the gas-phase dissociative ionization e⁻ + InCl(AsH3) → InCl + AsH3⁺ + 2 e⁻ / CCSD(T)//ωB97X-D3(BJ) (remark: not checked against measurements) / thermochemical onset at 0 K 9.82 eV
dissociative ionization of gaseous CF2I2 into CF2I + I⁺ + 2 e⁻ by electron impact / ωB97M-V//ωB97X-D3(BJ) / thermochemical onset at 0 K 12.29 eV
gas-phase ion-pair formation e⁻ + Ru(CO)4(OH2) → Ru(CO)3(OH2)⁻ (as loosely held pieces) + CO⁺ + e⁻ / r2SCAN-D4//ωB97X-D3(BJ) (remark: not checked against measurements) / thermochemical onset at 0 K 13.69 eV
dissociative electron ionisation of isolated Si(SiCl3) (products: Si, SiCl3⁺, 2 e⁻) / CCSD(T)//ωB97X-D3(BJ) (remark: not checked against measurements) / thermochemical onset at 0 K 10.52 eV
formation of the SiHFBr⁺/I⁻ ion pair in electron collisions with free SiHFBrI molecules / r2SCAN-D4//ωB97X-D3(BJ) (remark: not checked against measurements) / thermochemical onset at 0 K 8.18 eV
gas-phase dissociative ionization e⁻ + GeMe2(NH2)2 → GeMe(NH2)2 + CH3⁺ + 2 e⁻ / PBE0-D3(BJ)//ωB97X-D3(BJ) (remark: not checked against measurements) / thermochemical onset at 0 K 13.21 eV
the gas-phase dissociative ionization e⁻ + P2 → P⁺ + P + 2 e⁻, parent molecule: diphosphorus / PBE0-D3(BJ)//ωB97X-D3(BJ) (remark: not checked against measurements) / thermochemical onset at 0 K 15.32 eV
the gas-phase dissociative electron attachment e⁻ + Htfac → tfac⁻ + H, parent molecule: trifluoroacetylacetone (enol), tfac: the neutral radical of the trifluoroacetylacetonato ligand / B2GP-PLYP-D3(BJ)//ωB97X-D3(BJ) (remark: not checked against measurements) / thermochemical onset at 0 K 0.53 eV